{"formula": "interstitial H at the (113) twin boundary in C54 TiSi2", "case": "1.4 solute atoms per nm², with a the shortest axis and c the longest", "xc": "PBEsol", "remark": "not checked against measurements", "segregation energy relative to the equivalent site in bulk TiSi2 (negative if bound), most stable site [eV]": -0.58}